Simulation summary

According to PBE+D3(BJ), the titanium tin sulfide TiSnS4 [P-3m1, no. 164] ((0001)-plane biaxial strain: -1.6%) has a lowest q = 0 optical phonon frequency ν_opt (minus sign if imaginary) of 35.00 cm^-1.
At the MEAM (force field) level, MnCoNi intermetallic [P3m1, no. 156] shows a lowest q = 0 optical phonon frequency ν_opt (minus sign if imaginary) of 113.7 cm^-1.
According to PBE, the strontium palladium oxide Sr4PdO6 [R-3c, no. 167] has a lowest q = 0 optical phonon frequency ν_opt (minus sign if imaginary) of 77.38 cm^-1, an average high-frequency dielectric constant of 4.977 and a mean long-wavelength refractive index of 2.231.
At the PET-OMat-S+D3(BJ) (machine-learned potential) level, MoSeTe [R3m, no. 160] shows a lowest q = 0 optical phonon frequency ν_opt (minus sign if imaginary) of 139.4 cm^-1.
At the PBE level, an ultrathin sheet of Sb2Se2Te (under an in-plane biaxial strain of -1.5%) shows a lowest q = 0 optical phonon frequency ν_opt (minus sign if imaginary) of 52.06 cm^-1.
At the AM05 level, CsPbBr2Cl [P4/mmm] (+2% biaxial strain in the (110) plane) shows a lowest q = 0 optical phonon frequency ν_opt (minus sign if imaginary) of -33.98 cm^-1.
According to PET-OMat-S (machine-learned potential), quartz-type GeO2 (at 1.5 gigapascals) has a lowest q = 0 optical phonon frequency ν_opt (minus sign if imaginary) of 113.5 cm^-1.
According to BLYP, Cu2ScN2I [I-4m2, no. 119] has a lowest q = 0 optical phonon frequency ν_opt (minus sign if imaginary) of 93.90 cm^-1.